| Compound | System | Theory | Remark | Result |
|---|---|---|---|---|
| SiO2 on Si0.75Ge0.25(001) strained to Si | model's only Si atom bonded to three O and one H in the amorphous SiO2 in a stack | PBEsol on HSE06 geometries | atoms' shifts narrowly missed their lab check; one small model of the interface; the alloy is an ordered stand-in; the frozen core made Si's shifts 12% too large in test molecules; includes this model's interface dipole | initial-state Si 2p binding-energy shift (relative to the mean line inside the Si0.75Ge0.25) 1.08 eV |
| SiO2 on (001)-oriented Si | model's only Si atom bonded to two Si, one H and one O in the Si in a stack | PBEsol on HSE06 geometries | atoms' shifts narrowly missed their lab check; one small model of the interface; the frozen core made Si's shifts 12% too large in test molecules | initial-state Si 2p binding-energy shift (relative to the mean line inside the Si) 0.25 eV |